First-principles data

[DFT (PBEsol)] Nb8Ni3Pt in I4mm: calculated band gap = 0.0 eV